Calculated properties

At the r2SCAN level, Y4Ag3Au [P4/mmm] shows a DOS at the Fermi level of 0.54 per eV per atom.

At the r2SCAN level, Pr2WC2 [P42/mnm] shows a G-modulus of 70.6 GPa, a tensile modulus of 180 GPa, a Poisson's ratio (μ) of 0.27, a ρ of 9.06 g/cm^3, a hydrostatic bulk modulus of 132 GPa and an elastic anisotropy (universal index) of 0.14.

At the r2SCAN level, MgRu2Ga2 [P4/mbm] shows an elastic stiffness C11 of 238 GPa, an elastic stiffness C12 of 131 GPa, an elastic stiffness C13 of 110 GPa, an elastic stiffness C33 of 315 GPa, an elastic stiffness C44 of 102 GPa and an elastic stiffness C66 of 66.3 GPa.

At the r2SCAN+U level, Cu2CoSiO5 [C2/m] shows a b-axis hole effective mass of 2.3 m_e, a hole effective mass m_h* at 2° from [100] of 3.1 m_e and a m* of holes at 2° from the normal to (001) of 20 m_e.

At the r2SCAN level, LaAg2In [Fm-3m] shows a G-modulus of 20.1 GPa, a tensile modulus of 55.1 GPa, a Poisson's ratio (μ) of 0.37, a ρ of 8.35 g/cm^3, a hydrostatic bulk modulus of 72.2 GPa and an elastic anisotropy (universal index) of 0.04.

According to r2SCAN, Zr2Ni4AlSi3 [P-4m2] has a bulk modulus of 179 GPa.

At the r2SCAN+rVV10 level, TbHoCl3 [C2/m] shows an atomic volume of 25 Å3/atom.

According to r2SCAN, Pd8CuBi2 [C2/m] has a calculated energy gap of 0.0 eV.

According to r2SCAN+rVV10 shifted to the HSE06 gap, WSe6AtCl6 [P-1] has a 589 nm refractive index for polarization 41° off the c-axis of 2.80, a real part of the refractive index at 589 nm with the electric field 43° off the b axis of 2.99 and an index of refraction at 589 nm along a principal axis tilted 18° from a of 3.28.

According to r2SCAN+rVV10, CeMgCl6 [C2/m] has an atomic volume of 26 Å3/atom.

At the r2SCAN+rVV10 level, Sb2O3 [C2/m] shows a hole effective mass at 21° from [101] of 0.21 m_e, a b-axis hole effective mass of 0.77 m_e and a hole effective mass at 9° from [10−1] of 1.0 m_e.

According to r2SCAN, MnN [F-43m] has an unscreened Drude plasma energy of 4.22 eV, a lowest-energy plasmon of 10.07 eV, a total solar absorptance of an opaque surface of 46 %, a luminous transmittance T_lum for a 10 nm thin film of 32 % and an absorptive part ε_2 of the interband dielectric function averaged from 800 to 2500 nm of 23.

According to r2SCAN+rVV10, La4As2S9 [Pbcn] has a La 5d orbital occupancy per atom of 1.7, a La 4f orbital occupancy per atom of 0.2, a centroid of the occupied La 4f PDOS (E_VBM = 0) of -1.24 eV, an As 4s orbital occupancy per atom of 1.7, a centroid of the occupied As 4s PDOS (E_VBM = 0) of -10.37 eV and an As 4p orbital occupancy per atom of 2.8.

At the r2SCAN level, LaAgGa2Al4 [P4/mmm] shows an elastic stiffness C11 of 118 GPa, an elastic stiffness C12 of 57.7 GPa, an elastic stiffness C13 of 62.0 GPa, an elastic stiffness C33 of 148 GPa, an elastic stiffness C44 of 61.2 GPa and an elastic stiffness C66 of 41.1 GPa.

According to r2SCAN, tin-119 Mössbauer spectra of Ca3Sn5 [Cmcm] has a site-averaged isomer shift δ_IS (CaSnO3 or SnO2 reference) of 2.28 mm/s.

At the r2SCAN level, Zr4CN [I41md] shows a plasma frequency ω_p of 3.32 eV, a v_F,rms of 3.33 ×10⁵ m/s, a resistivity–mean free path product (ρλ) of 16.5 ×10⁻¹⁶ Ω m², a min. plasma freq. of 3.23 eV, a plasma frequency along the direction where it is highest of 3.48 eV and a ρλ product along the best axis of 14.8 ×10⁻¹⁶ Ω m².

According to r2SCAN, Ti2VZnC [P4/mmm] has a 3d-projected local density of states at the Fermi level per eV per titanium atom of 0.89, a 3d-projected local density of states at the Fermi level per eV per vanadium atom of 0.95, a 3d-projected local density of states at the Fermi level per eV per zinc atom of 0.024 and a 2p-projected local density of states at the Fermi level per eV per carbon atom of 0.044.

At the r2SCAN+SOC level, Na2Ca2US6 [C2/m] shows a bandgap (r2SCAN, SOC included) of 1.11 eV.

At the r2SCAN+U level, K2Mn(SO4)F3 [Pbcn] shows a S–O nearest-neighbor distance of 1.46 angstrom, a Mn–F nearest-neighbor distance of 1.82 angstrom and a K–O nearest-neighbor distance of 2.69 angstrom.

At the r2SCAN level, Ca3LaMg8 [R3m] shows a G-modulus of 22.4 GPa, a tensile modulus of 54.9 GPa, a Poisson's ratio (μ) of 0.22, a ρ of 2.22 g/cm^3, a hydrostatic bulk modulus of 33.0 GPa and an elastic anisotropy (universal index) of 0.35.

According to r2SCAN, Sc2Cu3 [Cmce] has an unscreened Drude plasma energy of 3.32 eV, a lowest principal unscreened plasma frequency of 2.87 eV, a lowest-energy plasmon of 12.97 eV, a −ε′/ε″ (633 nm) of 0.70, a total solar absorptance of an opaque surface of 37 % and a luminous transmittance T_lum for a 10 nm thin film of 39 %.

According to r2SCAN, W3MnB4 [Pmm2] has a V_zz at the Mn nucleus of -1.42 ×10²¹ V/m², an EFG asymmetry parameter η at the Mn site of 0.06, an absolute value of eQV_zz/h at the manganese nucleus of 11.3 MHz and a frequency of the uppermost Mn NQR line of 3.40 MHz.

At the r2SCAN+rVV10 shifted to the HSE06 gap level, TiSiTe6 [C2/m] shows an index of refraction for b-polarized light (589 nm) of 3.26, a 589 nm refractive index for polarization 12° off the c-axis of 4.29 and an index of refraction at 589 nm along a principal axis tilted 26° from a of 4.02.

According to r2SCAN+rVV10, Sr4As2O [P21/m] has an electron DOS effective mass of 0.21 m_e, a N_C (300 K) of 2.4e+18 cm^-3, a CB1–CB2 separation of 0.43 eV, an effective hole mass of 0.56 m_e, a density of states effective mass of holes of 1.5 m_e and a N_v at 300 K of 4.7e+19 cm^-3.